Calculated properties

monoclinic HfO2 (P21/c), Al on Hf's site next to In on Hf's site, charge -1, spin 1/2, about C1 symmetry, nucleus: Hf with 7 O at 2.07 to 2.21 Å, 3.13 Å from the atom with the most spin
functional: PBEsol on HSE06 geometries
remark: this charge is never the stable one; the isotropic part lacks core polarization
isotropic hyperfine coupling constant of ¹⁷⁷Hf: -7.48 MHz
dipolar ¹⁷⁷Hf hyperfine coupling constant T (A∥ = a_iso + 2T): -0.29 MHz